First-principles data

compound  symmetry  theory  remark  result
SrGe$_3$Si  I4mm, no. 107  PBEsol  doubtful: two programs disagree under PBEsol  c-axis resistivity–mean free path product 32.44 10⁻¹⁶ Ω m²
WPtRu  P4/nmm, no. 129  PBEsol  -  c-axis resistivity–mean free path product 33.54 10⁻¹⁶ Ω m²; ν (Hill average) 0.308; longitudinal sound speed in the polycrystalline material 5.184 km/s; polycrystalline transverse sound velocity 2.730 km/s; Debye temperature from elastic constants 371.1 K